Simulation summary

Calculations on CdBiAsO5 (P-1) (-1.5% biaxial strain in the (001) plane) with PBEsol yield a volume of 14.2 Å³ per atom.